KLaZr₂O₆ in I4̄2m, #121, at 1.5 gigapascals by PBEsol+D3(BJ) -> calculated band gap 3.8 eV
Sc₄InGaN₆ in Pm, #6 by r2SCAN -> calculated band gap 1.4 eV
Ta₂WRu₉ in P4/mmm, #123, (001) biaxial strain, ε∥ = +1%, ε⊥ = 0 by PBEsol -> calculated band gap 0.0 eV
In3AlN4 in Pc by PBEsol -> calculated band gap 0.4 eV